First-principles data

Calculations on an α-In2Se3-type monolayer of Ga2Se2Te (Se-Ga-Te-Ga-Se from the bottom) (in a form that is polar, but stacked as AbBaC, on the polar form's lattice) with r²SCAN (remark: not checked against measurements; rough, as the gap is nearly or fully closed; the gap closes away from the polar form, so it's sensitive to the k-mesh; the polar form is unstable) yield an energy relative to the polar phase of -1.96 meV per 5-atom cell.
With HSE06 on r2SCAN+rVV10 geometries, we obtain for an α-In2Se3-type monolayer of In2SSe2 (Se-In-S-In-Se from the bottom) (in a form with sixfold metals and the middle anion centred (AbCaB), on the polar form's lattice) (remark: not checked against measurements) an energy relative to the polar phase of 289.21 meV per 5-atom cell.
With r²SCAN, we obtain for an α-In2Se3-type monolayer of Al2SeTe2 (Se-Al-Te-Al-Te from the bottom) (the polar form is the one with its fourfold metal below, in a form with sixfold metals and the middle anion centred (AbCaB), on the polar form's lattice) (remark: not checked against measurements) an energy relative to the polar phase of 287.90 meV per 5-atom cell.
Calculations on an α-In2Se3-type monolayer of AlInSeTe2 with Te-Al-Se-In-Te stacking from the bottom (AbBaC-stacked and polar, strained to the lattice of the polar form, which has its tetrahedral metal below) with r2SCAN+rVV10 (remark: not checked against measurements) yield an energy relative to the polar phase of 10.37 meV per 5-atom cell.
With DFT-LDA, we obtain for single-layer α-In2Se3-structured GaInSe3 with atomic planes Se/Ga/Se/In/Se from the bottom up (reference: polar form with bottom tetrahedral metal, AbCaB configuration with both cations octahedral and the middle anion centred, at the polar form's lattice constant) (remark: not checked against measurements) an energy relative to the polar phase of 392.68 meV per 5-atom cell.
With DFT-LDA, we obtain for a Ga2Se3 monolayer (α-In2Se3 prototype) (in a form with both metals fourfold, on the polar form's lattice) (remark: not checked against measurements; the gap closes away from the polar form, so it's sensitive to the k-mesh) an energy relative to the polar phase of 92.08 meV per 5-atom cell.
Calculations on Al2S2Se quintuple layer of α-In2Se3 type (Se-Al-S-Al-S from the top) (reversed state with the fourfold cation uppermost, in-plane lattice held at the polar value, polar state having the fourfold cation beneath) with r²SCAN (remark: not checked against measurements) yield an energy relative to the polar phase of 57.30 meV per 5-atom cell and a voltage of the top-side vacuum with respect to the bottom-side vacuum of 2.253 V.
Calculations on an α-In2Se3-type monolayer of Al2O3 (in a form with sixfold metals and the middle anion off-centre, on its own relaxed lattice) with DFT-LDA (remark: not checked against measurements) yield an energy relative to the polar phase of -136.99 meV per 5-atom cell.